Compound & Space group & System & Functional & Remark & Result \\
\hline
MgAl2O4 spinel & Fd-3m & Re on Al's site & DD-RSH-CAM & - & distance from the Re atom to its nearest neighbour, O (charge -2) 2.19 Å; displacement of the Re atom from the lattice site (charge -2) 0.15 Å \\
lead zirconium titanium oxide (Pb$_{2}$ZrTiO$_{6}$) & R3m, #160 & rhenium incorporated on the titanium sublattice & r²SCAN & this charge state isn't settled & distance from the Re atom to its nearest neighbour, O (charge +3) 1.84 Å; displacement of the Re atom from the lattice site (charge +3) 0.08 Å; distance from the Re atom to its nearest neighbour, O (charge +2) 1.81 Å; displacement of the Re atom from the lattice site (charge +2) 0.08 Å; distance from the Re atom to its nearest neighbour, O (charge +1) 1.91 Å; displacement of the Re atom from the lattice site (charge +1) 0.07 Å \\